First-principles data

We ran DFT-PBEsol on alpha-CsCl (Pm-3m) (at 0.5 GPa) and found that its calculated smallest direct gap is 5.180 eV. Experiment gives CsCl (Pm-3m) at ambient pressure a band gap of 8.0 eV.